Cr4TaTi (F-43m, no. 216), (110) in-plane biaxial strain of +1% / SCAN+rVV10 / volume 13 Å³/atom
PbLi2GeS4 (I-42m, no. 121), +2.4% axial strain along [001] at fixed cross-section / r2SCAN meta-GGA (remark: without LO-TO splitting) / highest zone-center phonon 385 cm-1
Al5NP3As (Imm2, no. 44) / DFT (PBEsol) / volume 18 Å³/atom
RhIrMo2 (I4/mmm, no. 139) / optPBE-vdW / calculated band gap 0.0 eV